Computed values

1. Pt7RhLa2Ge in Amm2: r2SCAN meta-GGA volume-normalized absorption cross section of a small nanosphere in water (400–700 nm) 16 μm²/μm³, volume-normalized absorption cross section of a small nanosphere in water (700–1350 nm) 3.8 μm²/μm³
2. Au8Pd4Y in I4/mmm: r2SCAN meta-GGA volume-normalized absorption cross section of a small nanosphere in water (400–700 nm) 19 μm²/μm³, volume-normalized absorption cross section of a small nanosphere in water (700–1350 nm) 5.6 μm²/μm³
3. Mg5Au6Zn in Immm: r2SCAN meta-GGA volume-normalized absorption cross section of a small nanosphere in water (400–700 nm) 7.2 μm²/μm³, volume-normalized absorption cross section of a small nanosphere in water (700–1350 nm) 2.4 μm²/μm³
4. Sn2Pt9Y in P4/mmm: r2SCAN meta-GGA volume-normalized absorption cross section of a small nanosphere in water (400–700 nm) 10 μm²/μm³, volume-normalized absorption cross section of a small nanosphere in water (700–1350 nm) 3.2 μm²/μm³
5. LaPd2SnAs in P4/nmm: r2SCAN meta-GGA volume-normalized absorption cross section of a small nanosphere in water (400–700 nm) 21 μm²/μm³, volume-normalized absorption cross section of a small nanosphere in water (700–1350 nm) 7.1 μm²/μm³
6. GaMo3Te3 in P63/m: r2SCAN+rVV10 volume-normalized absorption cross section of a small nanosphere in water (400–700 nm) 7.0 μm²/μm³, volume-normalized absorption cross section of a small nanosphere in water (700–1350 nm) 1.3 μm²/μm³
7. Co4CrHf in F-43m: r2SCAN meta-GGA volume-normalized absorption cross section of a small nanosphere in water (400–700 nm) 14 μm²/μm³, volume-normalized absorption cross section of a small nanosphere in water (700–1350 nm) 3.6 μm²/μm³
8. ScMg2Rh in Cmcm: r2SCAN meta-GGA volume-normalized absorption cross section of a small nanosphere in water (400–700 nm) 20 μm²/μm³, volume-normalized absorption cross section of a small nanosphere in water (700–1350 nm) 6.6 μm²/μm³